DFT results

* Si(110), with one H on each top Si atom, reaction Si-H* + PCl3 → Si-PCl2* + HCl, 1.25 nm² cell: r²SCAN+rVV10 (remark: this method missed its lab check on barriers) activation barrier (from the adsorbed state) 2.04 eV, transition-state energy (relative to the separated reactants) 1.74 eV
* amorphous SiO$_2$ surface bearing 4.1 OH per square nanometer, etch step (*O)3SiF + ClF3(g) → (*O)2SiF2 + *OClF2 (ClF3 breaking the Si-O back bond), fourfold-coordinated Si, initially 1.59 Å from F and 1.60/1.61/1.63 Å from its O neighbors, 1.63 Å bond dissociates, 1.45 nm² simulation cell: HSE06-D3(BJ)//r²SCAN+rVV10 with a ωB97M-V cluster correction (remark: r2SCAN+rVV10 missed its lab check on barriers; a lower path may exist; one patch of a glass that a learned potential made; one site of one small amorphous model; the reference surface relaxed to a lower form; the surface is metastable, as it has a lower form) activation barrier (from the adsorbed state) 1.02 eV, transition-state energy (relative to the separated reactants) 0.45 eV, reverse barrier 1.60 eV, overall barrier (largest rise from any state to a later one) 1.02 eV
* otherwise clean Si(001)-(2×1) with rebonded SB step edges, reaction H* + H* → H2(g) (recombinative desorption) at the two atoms of the upper terrace's last dimer (Ge-H and Ge-H), A = 4.73 nm² per surface cell: HSE06-D3(BJ)//r²SCAN+rVV10 (remark: r2SCAN+rVV10 missed its lab check on barriers; the steps were kept buckled, though a level form with spins is lower in some methods) activation barrier 1.96 eV